* LuZnAl (Imma): HSE06 hybrid DFT (remark: doubtful: the average over energy may be far from the value at the Fermi level itself, and can even change the other way) density of states within about 0.2 eV of the Fermi level 0.514 states/eV per atom
* half-Heusler NbFeBi (F-43m): r2SCAN meta-GGA (remark: without LO-TO splitting) top optical phonon 245 cm⁻¹